## wurtzite CdS
PET-OMAD-S (machine-learned potential) results
polycrystalline shear modulus in the Voigt-Reuss-Hill approximation: 16.61 GPa
aggregate Young's modulus Y (VRH): 45.62 GPa
C11: 83.31 GPa
C12: 52.23 GPa
C13: 44.03 GPa
C33: 94.25 GPa
expt.: shear modulus = 15 GPa (hexagonal, 293 K, polycrystal average from single-crystal data), Young's modulus = 42 GPa (hexagonal, polycrystal, 293 K), C11 = 85.6 GPa, C12 = 52.1 GPa (hexagonal (6mm), single crystal), C13 = 46.2 GPa (hexagonal, single crystal), C33 = 93.79 GPa (hexagonal, single crystal)

## PtPdSe4 (P2/m), neutral Pd-on-Se antisite (next to 2 Pd and 1 Pt), 24-atom cell
optB88-vdW results
density of electronic states g(E) within roughly 0.4 eV on either side of the Fermi level: 0.358 states/eV per atom

## ScCuSi (P-62m, No. 189)
PW91 results
theoretical energy gap: 0.00 eV

## WTe2, Mo_W center in a sheet, 1 in 12
PBE results
lattice constant a: 3.568 Å
separation of the outermost nuclei along the surface normal: 3.638 Å
average bond length at the dopant site (6 nearest neighbors): 2.744 Å
relative change in area per atom: 0.006 %

## Mo2S2SeTe (P3m1), neutral S vacancy (site 1 of 2), 24-atom cell
LDA results
net spin magnetization integrated over the cell: 0.000 Bohr magnetons
largest on-site spin moment: 0.000 Bohr magnetons

## Pb4S3Se (R-3m), neutral Se vacancy, 32-atom cell, from the pure elements
LDA results
remark: doubtful: it includes the strain energy of another functional's geometry
formation energy E_f: 2.34 eV

## face-centered cubic Ni, (111) slab, 10.0 Å film
PBEsol results
mean NN distance: 2.431 Å
distance between the top and bottom atomic planes of the slab: 7.939 Å
shortest nearest-neighbor distance: 2.428 Å

## NbMoS4 (P-6m2), neutral Mo vacancy, 24-atom cell, from the pure elements
PBEsol results
remark: doubtful: it includes the strain energy of another functional's geometry
formation energy E_f: 6.91 eV